According to DFT (r2SCAN), O vacancy with 2 added H atoms near the amorphous ZrO2/amorphous Al2O3 interface (a-Al2O3 side of interface 1, d = 0.1 Å) (remark: one site in one model; the passivant doesn't stay bonded at the defect; includes a wider rearrangement of the stack; the same calculation in HSE06 missed its lab check) has an E(+4/+2) − EV, with EV of amorphous ZrO2 of 2.36 eV.